gallium nitride, F interstitial complexed with a B dopant on a Ga site, defect charge 0, near-Cs geometry, strictly C1; DFT-r2SCAN; B-F bond distance at the defect site 1.382 angstrom; net spin magnetic moment 1 Bohr magnetons